Simulation summary

- AlIrV2O8 (C2/m, monoclinic): r2SCAN+U bulk modulus 116 GPa